{"formula": "In2Cu", "sg": "Fddd, orthorhombic", "xc": "DFT-r2SCAN", "C_abs/V of a small sphere in water (400–700 nm) [μm²/μm³]": 6.8, "C_abs/V of a small sphere in water (700–1350 nm) [μm²/μm³]": 2.0}
{"formula": "Sn2RhSr", "sg": "Cmcm, orthorhombic", "xc": "DFT-r2SCAN", "C_abs/V of a small sphere in water (400–700 nm) [μm²/μm³]": 19, "C_abs/V of a small sphere in water (700–1350 nm) [μm²/μm³]": 8.8}
{"formula": "Co2VAl", "sg": "Fm-3m", "xc": "DFT-r2SCAN", "C_abs/V of a small sphere in water (400–700 nm) [μm²/μm³]": 6.1, "C_abs/V of a small sphere in water (700–1350 nm) [μm²/μm³]": 2.3}
{"formula": "PdCoZr6", "sg": "I4/mmm, tetragonal", "xc": "DFT-r2SCAN", "C_abs/V of a small sphere in water (400–700 nm) [μm²/μm³]": 15, "C_abs/V of a small sphere in water (700–1350 nm) [μm²/μm³]": 3.9}
{"formula": "V3B3C", "sg": "Cmcm", "xc": "DFT-r2SCAN", "C_abs/V of a small sphere in water (400–700 nm) [μm²/μm³]": 14, "C_abs/V of a small sphere in water (700–1350 nm) [μm²/μm³]": 4.3}
{"formula": "Zr5As2Te4", "sg": "R-3m, rhombohedral", "xc": "r2SCAN+rVV10", "C_abs/V of a small sphere in water (400–700 nm) [μm²/μm³]": 18, "C_abs/V of a small sphere in water (700–1350 nm) [μm²/μm³]": 5.1}
{"formula": "Zr3Hf2YN6", "sg": "C2/m, monoclinic", "xc": "DFT-r2SCAN", "C_abs/V of a small sphere in water (400–700 nm) [μm²/μm³]": 61, "C_abs/V of a small sphere in water (700–1350 nm) [μm²/μm³]": 1.2}
{"formula": "Ga5IrY", "sg": "P4/mmm, tetragonal", "xc": "DFT-r2SCAN", "C_abs/V of a small sphere in water (400–700 nm) [μm²/μm³]": 15, "C_abs/V of a small sphere in water (700–1350 nm) [μm²/μm³]": 5.3}
{"formula": "CrMn2SnN", "sg": "P4/mmm", "xc": "DFT-r2SCAN", "C_abs/V of a small sphere in water (400–700 nm) [μm²/μm³]": 17, "C_abs/V of a small sphere in water (700–1350 nm) [μm²/μm³]": 5.3}
{"formula": "Ga3Zn2Zr", "sg": "Cmmm, orthorhombic", "xc": "DFT-r2SCAN", "C_abs/V of a small sphere in water (400–700 nm) [μm²/μm³]": 7.9, "C_abs/V of a small sphere in water (700–1350 nm) [μm²/μm³]": 3.5}
{"formula": "SrPd6Si6", "sg": "Ibam", "xc": "DFT-r2SCAN", "C_abs/V of a small sphere in water (400–700 nm) [μm²/μm³]": 16, "C_abs/V of a small sphere in water (700–1350 nm) [μm²/μm³]": 5.0}
{"formula": "Sr2CaRh", "sg": "Cmcm", "xc": "r2SCAN+rVV10", "C_abs/V of a small sphere in water (400–700 nm) [μm²/μm³]": 32, "C_abs/V of a small sphere in water (700–1350 nm) [μm²/μm³]": 8.0}
{"formula": "Be17Ta2", "sg": "R-3m, rhombohedral", "xc": "DFT-r2SCAN", "C_abs/V of a small sphere in water (400–700 nm) [μm²/μm³]": 15, "C_abs/V of a small sphere in water (700–1350 nm) [μm²/μm³]": 5.6}
{"formula": "Al4InAg3Ba2", "sg": "P-4m2, tetragonal", "xc": "DFT-r2SCAN", "C_abs/V of a small sphere in water (400–700 nm) [μm²/μm³]": 22, "C_abs/V of a small sphere in water (700–1350 nm) [μm²/μm³]": 5.8}
{"formula": "Ga4Pd2RuLa", "sg": "R-3m, rhombohedral", "xc": "DFT-r2SCAN", "C_abs/V of a small sphere in water (400–700 nm) [μm²/μm³]": 17, "C_abs/V of a small sphere in water (700–1350 nm) [μm²/μm³]": 5.9}
{"formula": "Bi3InAu4Ba2", "sg": "P-4m2, tetragonal", "xc": "r2SCAN+rVV10", "C_abs/V of a small sphere in water (400–700 nm) [μm²/μm³]": 18, "C_abs/V of a small sphere in water (700–1350 nm) [μm²/μm³]": 6.7}